| Crystal | System | Theory | Remark | d(H_ads–Sc_surf), shortest [Å] |
|---|---|---|---|---|
| single H atom bound to the Al/Sc-terminated Al3Sc(111) slab already carrying 10.3 extra Sc adatoms per nm² | 1.16 nm² cell | rev-vdW-DF2 | the program warned about an electronic state | 2.08 |